Simulation summary

Crystal  Symmetry  System  Functional  Remark  Result
Hf-alloyed anatase TiO2 with 1 Hf on the Ti sublattice per 8 formula units  -  (101) film at +2% biaxial strain, space group P1, the ideal anatase cell's axes  PBEsol on r2SCAN+rVV10 geometries  this method missed its lab check  optical permittivity along a 6.63; optical permittivity along b 6.27; optical permittivity along c 5.90
monoclinic HfO2  P21/c  S_O center, O site surrounded by 3 Hf atoms averaging 2.08 Å away, m_tot(q = +1) = 1 μB, m_tot(q = 0) = 0 μB  HISS  it has rearranged away from the named sites; one charge is never the lowest (negative U); the host also self-traps holes; such values missed their lab check  vertical emission energy if radiative (hole capture at charge 0) 0.88 eV; vertical photoionization energy (hole release from charge +1) 3.59 eV
gas-phase addition reaction of OsO4 with SiH4 giving OsO2(SiH3O)(OH)  -  -  PBE0-D3(BJ)//ωB97X-D3(BJ)  not checked against measurements  reaction enthalpy at 298 K -192.9 kJ/mol
1L-MoS2 after S → 2 O exchange at 5.7 S sites per nm²  -  simulation cell with a 1.40 nm² cross-section parallel to the surface  rev-vdW-DF2//r2SCAN+rVV10  a rebuilt layer, which a real surface needn't reach  shift of the vacuum level from the unmodified surface (against the potential deep in the slab) 1.69 eV
amorphous In-Ga-Zn oxide (In:Ga:Zn = 2:1:3)  -  O atom (bonded to 4 Zn; 3.08 Å from the defect) at an O vacancy (charge +2; the missing O was bonded to 2 In, 1 Ga and 1 Zn; nearest metals In at 2.4 Å, In at 2.5 Å, Zn at 2.6 Å, Ga at 2.8 Å and Zn at 2.9 Å)  r²SCAN  such values missed their lab check; a learned potential made the glass  quadrupole coupling C_Q of ¹⁷O 2.38 MHz; field-gradient asymmetry η 0.58
N-Si2Al dangling bond near the polar Al0.25Ga0.75N/Si3N4 interfaces  -  1.1 Å into the amorphous Si3N4 from interface 1, the metal face, (0001), of Al0.25Ga0.75N against Si3N4, Fermi level at the VBM of Al0.25Ga0.75N, against H2 molecules  HISS  one site in one model; not checked against measurements  formation energy from the H-passivated site (charge -1) 3.85 eV
a shorted capacitor of wurtzite ZnO (0001) between Rh(111) electrodes  -  8 cation planes thick, fcc Rh strained to fit the film, abrupt single-domain model  LDA on r2SCAN+rVV10 geometries  the same calculation in r2SCAN+rVV10 missed its lab check; carriers spilled into the film in r2SCAN+rVV10, so barriers and fields reflect a pinned band edge, not the interface; includes any change in the interface's bonding  change in the electron barrier on polarization switching (pointing away from the electrode minus toward it) -0.65 eV
a-In–Ga–Zn–O with cation ratio In:Ga:Zn = 4:1:1  -  O atom (bonded to 3 In and 1 Ga; to 4 In without the defect; 3.78 Å from the defect) at an O vacancy (charge +2; the missing O was bonded to 3 In and 1 Ga; nearest metals In at 2.2 Å, In at 2.3 Å, In at 2.4 Å, Ga at 2.4 Å and In at 3.1 Å)  r²SCAN  not checked against measurements; a learned potential made the glass; without the cell's charged background, about 0.2 eV higher per unit of positive charge; with the core hole its sign may differ  initial-state O 1s binding-energy shift (relative to its element's mean in the defect-free film) 0.26 eV; initial-state O 1s binding-energy shift (relative to the same atom without the defect) 0.53 eV
an isolated pair of neutral V and Tc atoms  -  lowest electronic state found, the interaction energy over the bare nuclei's repulsion  scalar-relativistic r2SCAN  not checked against measurements; r2SCAN's free V atom has a configuration that isn't the lowest in CCSD(T); r2SCAN's free Tc atom has a configuration that isn't the lowest in CCSD(T)  screening function (0.9 Å apart) 0.0104; screening function (1 Å apart) 0.00656; screening function (1.1 Å apart) 0.00406; screening function (1.2 Å apart) 0.00235; screening function (1.3 Å apart) 0.00120; screening function (1.4 Å apart) 0.000444
the reaction cyclo[C(C)CCCCHCH]* → CC(C)CHCHCC* on Ru(10-15)  -  -  rev-vdW-DF2  this method missed its lab check  activation barrier from the adsorbed reactant 0.78 eV
layered hexagonal (held flat) GaN with Mg on 8.33% of the cation sites and Ti on 8.33% of the cation sites  -  stress-free, one quasi-random Ga40Mg4Ti4N48 cell  r2SCAN+rVV10  not checked against measurements  energy relative to the wurtzite phase 350.8 meV per formula unit
Pca2_1 ZrO2 (111) slab in vacuum (5 cation layers)  -  polar axis c, with 1 × (O²⁻ added on the positive face and O²⁻ taken off on the negative face) per 46 Å² cell  r2SCAN+rVV10  not checked against measurements  effective coordination number in cation layer 1 (counted from the polarization's positive face) 5.3; effective coordination number in cation layer 2 (counted from the polarization's positive face) 6.7; effective coordination number in cation layer 3 (counted from the polarization's positive face) 6.9; effective coordination number in cation layer 4 (counted from the polarization's positive face) 6.6; effective coordination number in cation layer 5 (counted from the polarization's positive face) 5.3
Si(100)-(2×1), with one Br on each dimer atom  -  etch step (*Si)2SiBr2 → the surface without it + SiBr2(g) (SiBr2 leaving; once the site has reacted with 1 HBr), 1.18 nm² cell  HSE06-D3(BJ)//r2SCAN+rVV10  not checked against measurements; includes the strain of a crowded layer  reaction energy (to the adsorbed products, before desorption) 1.88 eV
gas-phase reaction InCl2(NHEt) → InCl2(NH2) + C2H4  -  -  transition-state theory on r2SCAN-D4//ωB97M-V  not checked against measurements  log10 of the high-pressure rate constant in s⁻¹ (200 °C) -13.4; log10 of the high-pressure rate constant in s⁻¹ (300 °C) -8.7; log10 of the high-pressure rate constant in s⁻¹ (400 °C) -5.4
CH3NH(ads) → CH3N(ads) + H(ads) on Si-terminated C54-phase TiSi2(111)  -  -  harmonic transition-state theory on rev-vdW-DF2  this method missed its lab check on barriers  log10 of the forward rate constant in s⁻¹ (200 °C) 4.1; log10 of the forward rate constant in s⁻¹ (300 °C) 5.7; log10 of the forward rate constant in s⁻¹ (400 °C) 6.9; log10 of the backward rate constant in s⁻¹ (300 °C, per site at unit coverages) 4.3
Ir(111) with adsorbed AlH3  -  -  detailed balance with unit sticking on rev-vdW-DF2  this method missed its lab check on binding energies; a bond is so stretched that an adsorbate may be little more than its pieces  log10 of the desorption rate constant in s⁻¹ (200 °C) -27.9; log10 of the desorption rate constant in s⁻¹ (300 °C) -20.2; log10 of the desorption rate constant in s⁻¹ (400 °C) -14.8
isolated neutral Mn–In diatomic system  -  pair energy minus the sum of the isolated-atom energies, lowest state found  scalar-relativistic r2SCAN  not checked against measurements  interaction energy (1.3 Å apart) 44.45 eV; interaction energy (1.4 Å apart) 29.53 eV; interaction energy (1.5 Å apart) 19.09 eV; interaction energy (1.6 Å apart) 12.25 eV; interaction energy (1.8 Å apart) 4.740 eV; interaction energy (2 Å apart) 1.473 eV
cubic diamond (C)  -  V_C-H_i associate, charge -1, spin 1, about C3v symmetry, nucleus: C with 4 C at 1.54 to 1.55 Å, 2.44 Å from the atom with the most spin, mean of 6 alike  PBEsol on HSE06 geometries  -  isotropic ¹³C hyperfine coupling a 13.7 MHz; axial ¹³C hyperfine coupling b (A∥ = a + 2b) 1.98 MHz; net spin on the atom (in its Voronoi cell) 0.031 electrons
α-cristobalite SiO2(101) surface with 4.9 single silanol groups per nm²  -  C atom (in CH4InO; bonded to 3 H and In) of the adsorbed product of the step O-InMe2* + H2O → O-InMe(OH)* + CH4 (earlier: InMe3 binds at O-H and loses Me as CH4), at a coverage of 0.61/nm²  HSE06 ΔSCF on r2SCAN+rVV10 geometries  its lab check passed, but had no case like this; the product may have lower forms  core-level C 1s binding energy (from the vacuum level of the adsorbate-free surface, calibrated to one measured line) 290.23 eV
rutile GeO2  P42/mnm  P on Ge's site, charge +1  HSE06  -  distance from P to O (the 4 nearest O) 1.72 Å; stretching force constant between P and O (the 4 nearest O) 5.0 eV/Å²; distance from P to O (the 5th to 6th nearest O) 1.78 Å; stretching force constant between P and O (the 5th to 6th nearest O) -0.5 eV/Å²
Hf-substituted ZnO (P63mc, Zn-site dopant fraction 2.08%, dopant density 8.8×10²⁰ cm⁻³)  -  without spin-orbit coupling, periodic arrangement of neutral dopant atoms, undoped bulk r2SCAN cell dimensions  LAK on r2SCAN geometries  not checked against measurements  band velocity relative to the undoped band's (corrected for the array's band folding, at the Fermi surface) 0.99; spectral weight kept by the unfolded band (at the Fermi surface) 98 %; share of the band on Hf (at the Fermi surface) 1.0 %; share of the band on the replaced atom before doping (at the Fermi surface) 0.9 %
Ni3B  Pnma  geometry optimized at the r²SCAN level, axis convention c < a < b  HSE06  -  mean Fermi velocity 4.34 ×10⁵ m/s
(001)-(2×1) surface of Ge, clean away from the reaction site  -  reaction Cl* + H* → HCl(g) (recombinative desorption) at neighbouring atoms of two dimers in one row (Ge-Cl and Ge-H), cell cross-section 2.56 nm² parallel to the surface  r2SCAN+rVV10  not checked against measurements  reaction energy (to the separated products) 1.78 eV; reaction energy (to the adsorbed products, before desorption) 1.38 eV; desorption energy of the gaseous product 0.40 eV
Si0.5Ge0.5(100)-(2×1) with the single dangling bond of every dimer atom passivated by H  -  band of the bend of GeH bonded to three Si (2 modes per cell), cell covering 1.2 square nanometres  rev-vdW-DF2  one random arrangement of the alloy  harmonic wavenumber (intensity-weighted mean) 541 cm-1